DFT results

Calculations on an In atom (bonded to 5 O and 1 H; to 6 O without the defect; 1.94 Å from the defect) at an O vacancy holding one H (charge +1; as H on metal; the missing O was bonded to 3 In and 1 Zn; nearest metals Zn at 2.1 Å, In at 2.1 Å, In at 2.6 Å, In at 2.8 Å and Ga at 3.0 Å) in amorphous InGaZnO4 with r²SCAN (remark: not checked against measurements; a learned potential made the glass; the structure isn't a minimum in HSE06; without the cell's charged background, about 0.2 eV higher per unit of positive charge; with the core hole its sign may differ) yield an initial-state contribution to the In 1s binding energy shift from the average over In atoms in the defect-free film of 0.31 eV and a change in the atom's initial-state In 1s binding energy on introducing the defect of 0.39 eV.